Computed values

CdInSbTe (space group R3m, No. 160) by the study of doping limits (r2SCAN, against HSE06's band edges) => n-type doping limit below the conduction band minimum -0.41 eV, p-type doping limit above the VBM 0.01 eV
TlBiO3 (space group R3c, No. 161) by the study of doping limits (r2SCAN, against HSE06's band edges) => n-type doping limit below the conduction band minimum 0.65 eV, p-type doping limit above the VBM 1.12 eV
MgGeAs2 (space group I-42d, No. 122) by the study of doping limits (r2SCAN, against HSE06's band edges) => n-type doping limit below the conduction band minimum 0.10 eV, p-type doping limit above the VBM 0.15 eV, max(n-type doping limit below CBM, p-type doping limit above VBM) 0.15 eV
KYTe2 (space group R-3m, No. 166) by the study of doping limits (r2SCAN+rVV10, against HSE06's band edges) => n-type doping limit below the conduction band minimum -0.77 eV, p-type doping limit above the VBM -0.32 eV, lesser of the p-type doping limit above E_V and the n-type doping limit below E_C -0.77 eV
Cu2CdSiS4 (space group Pmn21) by the study of doping limits (r2SCAN, against HSE06's band edges) => n-type doping limit below the conduction band minimum 0.96 eV, p-type doping limit above the VBM 0.13 eV
ordered Mg0.5Cd0.5SiP2 (space group I-4, No. 82) by the study of doping limits (r2SCAN, against HSE06's band edges) => n-type doping limit below the conduction band minimum -0.18 eV, p-type doping limit above the VBM 0.25 eV
Cu2HgSnSe3S (space group Cm, No. 8) by the study of doping limits (r2SCAN, against HSE06's band edges) => n-type doping limit below the conduction band minimum -0.19 eV, p-type doping limit above the VBM 0.13 eV, max(n-type doping limit below CBM, p-type doping limit above VBM) 0.13 eV
InGaS3 (space group Cmc21, No. 36) by the study of doping limits (r2SCAN+rVV10, against HSE06's band edges) => n-type doping limit below the conduction band minimum -0.17 eV, p-type doping limit above the VBM 0.66 eV
AlSiO3 (space group P-31m, No. 162) by the study of doping limits (r2SCAN, against HSE06's band edges) => n-type doping limit below the conduction band minimum 2.43 eV, p-type doping limit above the VBM 1.73 eV
Ca2MgWO6 (space group P21/c) by the study of doping limits (r2SCAN, against HSE06's band edges) => n-type doping limit below the conduction band minimum 0.05 eV, p-type doping limit above the VBM 1.73 eV
K5CuSb2 (space group R-3m, No. 166) by the study of doping limits (r2SCAN, against HSE06's band edges) => n-type doping limit below the conduction band minimum 0.78 eV
SrGa2As2 (space group P2/m, No. 10) by the study of doping limits (r2SCAN, against HSE06's band edges) => n-type doping limit below the conduction band minimum 0.09 eV, p-type doping limit above the VBM -1.02 eV, lesser of the p-type doping limit above E_V and the n-type doping limit below E_C -1.02 eV
Cs3AuGe4 (space group Pmmn, No. 59) by the study of doping limits (r2SCAN, against HSE06's band edges) => n-type doping limit below the conduction band minimum -0.40 eV
CuGaTeS (space group Cc, No. 9) by the study of doping limits (r2SCAN, against HSE06's band edges) => n-type doping limit below the conduction band minimum 0.64 eV, p-type doping limit above the VBM -0.23 eV, lesser of the p-type doping limit above E_V and the n-type doping limit below E_C -0.23 eV
BaAg2SiTe4 (space group I222, No. 23) by the study of doping limits (r2SCAN, against HSE06's band edges) => n-type doping limit below the conduction band minimum 0.72 eV
Ho2S3 (space group Pnma, No. 62) by the study of doping limits (r2SCAN, against HSE06's band edges) => n-type doping limit below the conduction band minimum -1.42 eV, p-type doping limit above the VBM 0.09 eV